AsO$_5$V (P4/nmm), on the lattice of VPO5 by rev-vdW-DF2 → hole mass (harmonic mean over directions) 1.653 m_e, median energy of the optical transitions 5.902 eV
Cs2TiWN4 (I-4) by r2SCAN+SOC (remark: doubtful) → hole mass (harmonic mean over directions) 0.599 m_e
MgCN2 (R-3m), -1.5% biaxial strain in the (11-20) plane, other dimensions held by SCAN+rVV10 → hole mass (harmonic mean over directions) 1.193 m_e
cubic Cl$_3$KMn, -2% biaxial strain in the (111) plane by r2SCAN (remark: doubtful) → hole mass (harmonic mean over directions) 1.159 m_e
AuInS$_2$ (P4$_2$/m) by r2SCAN (remark: doubtful: it relaxed to a cell whose proportions differ from the given one's by over 8%) → hole mass (harmonic mean over directions) 1.155 m_e
FGeSr (R$\bar{3}$m), +4.5% shear strain between [1-100] and [11-20] by MGGAC → hole mass (harmonic mean over directions) 0.951 m_e
stibnite S$_3$Sb$_2$ (Pnma), +2.25% shear strain between [001] and [010] by rev-vdW-DF2 → hole mass (harmonic mean over directions) 0.915 m_e, energy relative to the unstrained cell 1.198 meV/atom, shear stress 0.713 GPa
Al$_2$C$_6$Cl$_{10}$N$_2$S$_4$ (P$\bar{1}$), +2% uniaxial strain along [001] by r2SCAN+D3(BJ) (remark: doubtful) → hole mass (harmonic mean over directions) 3.555 m_e